Simulation summary

formula; symmetry; theory; result
orthorhombic NbPdTe5; Cmcm; r2SCAN+rVV10; magnetic moment per atom 0.0 μB/atom
tetragonal LiAlSi2As4; I-4; r²SCAN; volume 22 Å3/atom
Mg2IrCu3; R-3m; r²SCAN; "modulus of rigidity (G) 52 GPa; Young's modulus of elasticity 139 GPa"
monoclinic TaNi4IrAuTe2; C2/m; r²SCAN; "modulus of rigidity (G) 42 GPa; Young's modulus of elasticity 113 GPa"